WSnS<sub>3</sub>Se(110) slab (space group Imm2, orthorhombic), 5.1 Å thick layer; r2SCAN+SOC; surface energy 0.24 J/m²
MnNiCu<sub>2</sub>(100) slab (space group I-4m2, tetragonal), 5.4 Å thick layer; GGA-PBEsol; surface energy 2.17 J/m²
CaGeO3 perovskite (space group Pnma), (100) surface, 5.3 Å film; rigid-ion Morse (force field); surface energy 1.65 J/m²
TiCoAl4 (space group Amm2), (010) surface, 7.8 Å film; r2SCAN meta-GGA; surface energy 1.69 J/m²